Computed values

second transition state in the aqueous cleavage of the Ga-O bond of Ga(OH)2(H2O)-OIn(OH)2(H2O) (a cluster model of an oxide of In, Ga, Zn or Sn, such as IGZO or ITO) by F⁻, 3 further explicit waters, etchant at 1 mol/L, a path on which the metal first binds the new group; at this point: Ga-O breaks by ωB97M-V/SMD//B3LYP-D4 => Wiberg bond index (WBI) for the Ga-O bond to the departing group 0.12, IAO charge on the central Ga atom 1.33 e, partial charge on the leaving oxygen from intrinsic atomic orbital analysis -0.88 e